First-principles data

Task: estimate the GGA-PBE result for PdPt3GeSi in Pmma.
Answer: formation energy -0.37 eV per atom

Task: estimate the GGA-PBE result for tetragonal ZnBi2TiO6 in P4/mmm, #123.
Answer: formation energy -1.54 eV per atom

Task: estimate the GGA-PBE result for cubic TiMo3 in Fm-3m, #225.
Answer: formation energy -0.12 eV per atom

Task: estimate the GGA-PBE result for orthorhombic FePt2Ni9 in Cmmm, #65.
Answer: formation energy -0.07 eV per atom

Task: estimate the GGA-PBE result for trigonal Mo2Ru2NiSi4 in P3m1, #156 (remark: doubtful: it includes the strain energy of another functional's geometry).
Answer: formation energy -0.03 eV per atom

Task: estimate the MACE-MPA-0 (machine-learned potential) result for tetragonal TiTaNbCo9 in P4mm, #99.
Answer: formation energy -0.22 eV per atom

Q: What does GGA-PBEsol give for tetragonal GeSnS4 in I-4, #82?
A: The formation energy is -0.33 eV per atom.

Task: estimate the SevenNet-0 (machine-learned potential) result for trigonal LaLiO2 in P3m1, #156.
Answer: formation energy -2.73 eV per atom